Computed values

When NaZn2(HPO4)(PO4) (P-1) is calculated with r2SCAN meta-GGA, the electron density of states mass is 0.51 m_e, the effective density of conduction states at 300 K is 9.2e+18 per cm³, the distance to the next conduction band is 1.77 eV, the hole mass is 7.4 m_e, the hole density of states mass is 9.9 m_e and the effective density of valence states at 300 K is 7.8e+20 per cm³. When C10H12N4O5 (P-1) is calculated with r2SCAN+rVV10, the electron density of states mass is 6.3 m_e, the effective density of conduction states at 300 K is 4e+20 per cm³, the distance to the next conduction band is 0.00 eV, the hole mass is 15 m_e, the hole density of states mass is 18 m_e and the effective density of valence states at 300 K is 1.9e+21 per cm³. We ran r2SCAN meta-GGA on Cu2ZrSe3 (C2/m) and found that its electron density of states mass is 1.1 m_e, its effective density of conduction states at 300 K is 2.9e+19 per cm³, its distance to the next conduction band is 0.52 eV, its hole mass is 0.68 m_e, its hole density of states mass is 0.90 m_e and its effective density of valence states at 300 K is 2.1e+19 per cm³. We ran r2SCAN meta-GGA on Cs2H2F3Cl (Fmm2) and found that its electron density of states mass is 0.49 m_e, its effective density of conduction states at 300 K is 8.6e+18 per cm³, its distance to the next conduction band is 0.88 eV, its hole mass is 8.5 m_e, its hole density of states mass is 10 m_e and its effective density of valence states at 300 K is 8.1e+20 per cm³. When SnSr2F8 (Cm) is calculated with r2SCAN meta-GGA, the electron density of states mass is 0.83 m_e, the effective density of conduction states at 300 K is 1.9e+19 per cm³, the distance to the next conduction band is 3.83 eV, the hole mass is 11 m_e, the hole density of states mass is 15 m_e and the effective density of valence states at 300 K is 1.5e+21 per cm³. We ran r2SCAN+rVV10 on Ca2AsI (R-3m) and found that its electron density of states mass is 1.1 m_e, its effective density of conduction states at 300 K is 2.9e+19 per cm³, its distance to the next conduction band is 1.31 eV, its hole mass is 1.7 m_e, its hole density of states mass is 2.4 m_e and its effective density of valence states at 300 K is 9.6e+19 per cm³. When PbTl2Br2F2 (I4/mmm) is calculated with r2SCAN+rVV10, the electron density of states mass is 3.7 m_e, the effective density of conduction states at 300 K is 1.8e+20 per cm³, the distance to the next conduction band is 0.19 eV, the hole mass is 0.66 m_e, the hole density of states mass is 1.5 m_e and the effective density of valence states at 300 K is 4.7e+19 per cm³. We ran r2SCAN meta-GGA on ordered SrHf0.5Zr0.5O3 (Fm-3m) and found that its electron density of states mass is 1.4 m_e, its effective density of conduction states at 300 K is 4.3e+19 per cm³, its distance to the next conduction band is 0.00 eV, its hole mass is 2.0 m_e, its hole density of states mass is 5.9 m_e and its effective density of valence states at 300 K is 3.6e+20 per cm³.